DFT results

Ta6WMo5 [Immm]
functional: rev-vdW-DF2
density of states within about 0.4 eV of the Fermi level: 0.756 states/eV per atom

monoclinic La3YNi8 [Cm, #8], neutral La vacancy (V_La) (next to 1 La, 12 Ni and 3 Y), cell size N_atoms = 36
functional: PBEsol
density of states within about 0.4 eV of the Fermi level: 0.691 states/eV per atom

rhombohedral La6IrCo [R-3, #148], Pd dopant on a Co site (Pd_Co), site fraction 1/4
functional: PBEsol
density of states within about 0.4 eV of the Fermi level: 1.183 states/eV per atom

monoclinic HfZr3Co4Zn4 [Cm, #8]
functional: r²SCAN
density of states within about 0.4 eV of the Fermi level: 0.562 states/eV per atom
energy of mixing from ZrCoZn and HfCoZn in the Cmcm structure: 0.872 meV/atom

hexagonal Nb4AuSiC2 [P-6m2, #187]
functional: vdW-DF2
density of states within about 0.4 eV of the Fermi level: 0.520 states/eV per atom

eta-carbide-type Ti4Cu2O, Ag dopant on a Ti site (Ag_Ti) (6-fold site), site fraction 1/16
functional: r²SCAN
density of states within about 0.4 eV of the Fermi level: 0.679 states/eV per atom
spin polarisation near the Fermi level: -10.52 %
net spin moment of the cell: 9.32 μB
largest spin moment on one atom: 0.462 μB

monoclinic Ir2Co2PtAl5 [C2/m, #12], neutral antisite Pt on the Ir sublattice (Pt_Ir), cell size N_atoms = 30
functional: BLYP
density of states within about 0.4 eV of the Fermi level: 0.387 states/eV per atom

Ti6O2N [P42/mnm]
functional: PBEsol
density of states within about 0.4 eV of the Fermi level: 0.593 states/eV per atom
highest zone-centre vibration of the computed cell: 643.3 cm⁻¹

CdO [Fm-3m]
functional: AM05+U
density of states within about 0.4 eV of the Fermi level: 0.271 states/eV per atom

LaFeIn5 [P4/mmm], neutral H interstitial, 28-atom cell
functional: HSE06
remark: not the ground state
density of states within about 0.4 eV of the Fermi level: 0.374 states/eV per atom
spin polarisation near the Fermi level: -4.16 %
net spin moment of the cell: 9.256 μB
largest spin moment on one atom: 2.884 μB

monoclinic PtAu2Cu3 [C2/m, #12], neutral antisite Pt on the Au sublattice (Pt_Au) (site 2 of 3), cell size N_atoms = 36
functional: r²SCAN-L
density of states within about 0.4 eV of the Fermi level: 0.308 states/eV per atom

monoclinic Ru4SeCl9Br2 [Cm, #8], near pair
functional: rev-vdW-DF2
density of states within about 0.4 eV of the Fermi level: 0.640 states/eV per atom